DFT results

Within r²SCAN+D3(BJ), Sb substituting for Hf (site 2 of 2) in Hf2TaSnS8 in P3m1 (1 in 8) is found to have a lattice parameter along the a axis of 3.584 Å, a cell parameter along the c axis of 23.57 Å, a mean dopant–neighbour distance over the 6 closest atoms of 2.573 Å and a change in average atomic volume of 0.601 %.
La8Sb5Te in I-4 was studied in DFT-r2SCAN, where its lattice parameter along the a axis equals 9.703 Å and its cell parameter along the c axis equals 9.732 Å.
Within DFT-r2SCAN, an In-for-Zn substitution (In_Zn) in hexagonal SrPtZn in P6₃/mmc, no. 194 (1 in 8) is found to have a lattice parameter along the a axis of 4.389 Å, a cell parameter along the c axis of 8.661 Å, a mean dopant–neighbour distance over the 3 closest atoms of 2.640 Å and a change in average atomic volume of 2.010 %.
monoclinic Au₆Sn₂Bi in C2/c, no. 15 was studied in DFT-r2SCAN, where its lattice parameter along the a axis equals 11.59 Å, its lattice constant b equals 9.512 Å and its cell parameter along the c axis equals 7.751 Å.